formula	system	functional	remark	surface segregation energy from a substitutional site in bulk Cu, solute at its most stable site on either fracture surface (negative if bound) [eV]
Zn dopant at the fcc-Cu Σ17[001](410) STGB	one solute atom per 0.79 nm²	r2SCAN meta-GGA	not checked against measurements	-0.33